Calculated properties

1. ordered FeAl0.75Ga0.25Ge in I4mm, tetragonal: SCAN (remark: doubtful: it includes the strain energy of another functional's geometry) mixing energy relative to FeAlGe and FeGaGe in the P4/nmm structure 0.141 meV atom⁻¹